First-principles data

When a-Hf₁₅.₃La₁₃.₈Zr₉.₂O₄₆.₃N₁₅.₄ is calculated with r2SCAN (remark: a learned potential made the glass), the static dielectric constant is 24.7.
We ran r2SCAN with HSE06's shift on a-Ti₁₃.₈Y₁₂.₄Zr₉.₂O₆₄.₆ (remark: a learned potential made the glass) and found that its computed Tauc gap is 4.42 eV and its refractive index at 633 nm is 2.182.